| formula | space group | functional | remark | enthalpy of formation [eV atom⁻¹] |
|---|---|---|---|---|
| Mg$_6$O$_3$SSe$_2$ | P1 | SevenNet-l3i5 (machine-learned potential) | - | -1.8 |
| BaO$_6$Sc$_2$Sn | R3 | MACE-MPA-0 (machine-learned potential) | - | -2.9 |
| AlAuIn$_2$P$_2$Sb$_2$ | P1 | optB86b-vdW | doubtful: it includes the strain energy of another functional's geometry | -0.1 |
| AgBaLiSe$_4$V | I$\bar{4}$ | HSE06 | - | -1.2 |
| MnNa$_2$S$_4$Sn | I$\bar{4}$ | r2SCAN | - | -1.1 |
| CuRh$_2$Ti$_3$ | Cmmm | HSE06 | - | -0.6 |
| AuGaSe2 | P42/m | TPSS | doubtful: it includes the strain energy of another functional's geometry | -0.4 |
| CdCl$_6$CsSc | P312 | LDA | - | -2.0 |